pristine Ir(111), surface Ir atom (bonded to 9 Ir, and to B of the adsorbate; 0.1 Å above the adsorbate-free surface's top heavy atom; one of 2 alike) beside the adsorbed product of the step BCl3 → BCl2* + Cl*, adsorbate coverage of 0.98 per nm²; r²SCAN on r²SCAN+rVV10 geometries (remark: the product may have lower forms); ground-state QTAIM charge of Ir: -0.17 e; Bader charge of Ir with the core hole (hole charge included): -0.32 e; initial-state Ir 4f7/2 CLS range over like atoms (max − min): 0.08 eV